Calculated properties

Compound  Space group  System  Method  Result
cobalt platinum silicide (CoPtSi)  P4/nmm  -0.75% [001] uniaxial strain  PET-OMat-S (machine-learned potential)  total energy per atom referenced to zero strain 0.516 meV per atom; uniaxial stress σ (positive in tension) -1.743 GPa
Ag9Cu3Sn4  Pm  -4.5% biaxial strain in the (010) plane  DFT-LDA  mean density of states in a window of roughly ±0.4 eV centred on EF 0.269 states/eV per atom
SnReSSe3  Pm  -  r2SCAN+SOC  mean density of states in a window of roughly ±0.2 eV centred on EF 0.459 states/eV per atom; maximum local spin moment 1.477 μ_B; largest single-atom μ_orb (magnitude) 0.030 μ_B
Ti₂Ag₂CoCuAl₂  P4̄m2  -  DFT-LDA  minimum optical phonon frequency ω_min at the Γ point (imaginary modes negative) 46.35 cm^-1
rubidium aluminum bismuth hydride (RbAlBiH)  P3m1  -  r2SCAN meta-GGA  effective mass of electrons 0.08 mₑ
CsNaLiSb  P21/m  -  DFT (PBEsol)  volumetric mass density 3.180 g/cm^3; mean distance to the closest neighbouring atom 3.082 angstrom; a 6.958 angstrom; lattice parameter b 5.719 angstrom; unit-cell edge length c 7.496 angstrom; angle between the a and c axes of the conventional cell 94.86 deg
Al₄N₃P  R3m  -  MS0  formation energy per atom -1.08 eV per atom
BeZn₃TeS₃  Ima2  -  r2SCAN0  optical absorption threshold at 10 per micron 5.021 eV; reflectivity R(λ = 589 nm) 16.23 %; refractive index n (λ = 589 nm) 2.349; imaginary part of the refractive index at 589 nm 0.000; refractive index n (λ = 193 nm) 3.357; imaginary part of the refractive index at 193 nm 1.040
NiCu6  R-3  -  PET-OMat-S (machine-learned potential)  elastic modulus C44 48.32 GPa; Hill-averaged Poisson ratio 0.337; isotropic aggregate VP 5.029 km/s; aggregate shear-wave velocity VS 2.495 km/s; Debye characteristic temperature from elastic data 368.3 K
Au₅Al₃ intermetallic  Cmmm  using the Pt₅Al₃ cell parameters  HSE12s+SOC  mean density of states in a window of roughly ±0.2 eV centred on EF 0.203 states/eV per atom
LaYAl2O6  Imm2  -  MACE-MPA-0 (machine-learned potential)  minimum optical phonon frequency ω_min at the Γ point (imaginary modes negative) 49.93 cm^-1
In₄PAsSb₂  I4̄2m  -  PET-OMat-S (machine-learned potential)  formation energy per atom -0.14 eV per atom
Ge₂Sn₇C  Imm2  -  r2SCAN meta-GGA  V/N 28.5 Å³/atom
C2N4O4Te3  C2/c  -  rVV10  V/N 17.3 Å³/atom
NbPt₂Al₃ intermetallic  P4/mmm  -  DFT (PBEsol)  elastic modulus C33 234.2 GPa; elastic modulus C44 93.24 GPa; Hill-averaged Poisson ratio 0.359; isotropic aggregate VP 4.986 km/s; aggregate shear-wave velocity VS 2.340 km/s; Debye characteristic temperature from elastic data 318.1 K
CeMgPO  R3̄m  -  DFT (PBEsol)  mean density of states in a window of roughly ±0.2 eV centred on EF 1.640 states/eV per atom; spin polarization around the Fermi energy 94.44 %; maximum local spin moment 0.855 μ_B